crystal & space group & expt. & theory & bulk modulus [GPa] \\
\hline
GePoO4 & I41/amd & - & r²SCAN & 167 \\
rock-salt thorium monocarbide & - & bulk modulus 109 GPa & r²SCAN & 139 \\
CuY$_{2}$KS$_{4}$ & No. 63 & - & r²SCAN & 58 \\
SnZrO$_{4}$ & No. 65 & - & r²SCAN & 209 \\
TiNb2Co2NiSi3 & P3m1 & - & r²SCAN & 194 \\
Zr$_{8}$Ge$_{8}$Sb$_{2}$AsTe$_{5}$ & No. 1 & - & r²SCAN & 93 \\
Na2GeO3 & P31 & - & PBEsol & 53 \\
CaYO$_{4}$B & No. 62 & - & r²SCAN & 102 \\